Computed values

crystal; space group; system; theory; remark; hole eff. mass (directional harmonic avg.) [m_e]
ScGe2SbTe5; P3m1; at 2 GPa; r²SCAN+rVV10; doubtful: the gap is so narrow that the bands may be inverted; 0.061
tetragonal Ba2Y2O4IBr; P4mm; -; BEEF-vdW; -; 2.854
monoclinic C6N6O3; P21; under biaxial strain of +0.75% in the (001) plane; r²SCAN+rVV10; doubtful; 4.673
hexagonal SrHOCl; P63mc; under biaxial strain of +0.75% in the (11-20) plane; DFT-r2SCAN; doubtful; 4.157
trigonal Mg3Se2Te; P3m1; -; DFT-PBEsol; -; 0.465
rhombohedral strontium hexafluorosilicate; R-3; at the lattice parameters of SrGeF6; DFT (LDA); doubtful: it relaxed to a cell whose proportions differ from the given one's by over 8%; 5.347
monoclinic C10H2I2O2S2; P21/c; P = 6 GPa; optB88-vdW; -; 2.693
trigonal Mg6SeS2Te3; P31m; under biaxial strain of -0.5% in the (0001) plane; DFT-HSE06; doubtful; 0.476
monoclinic K3NaAu2As2; Pm; -; DFT-r2SCAN; -; 1.193
CrVO4-type indium vanadate; -; under biaxial strain of +3% in the (001) plane; DFT-r2SCAN; doubtful; 2.008
CsK3S2; P-4m2; on the lattice of CsRb3S2; optB88-vdW; -; 2.442
trigonal Ca6SO2I6; P-31m; -; MGGAC; -; 0.661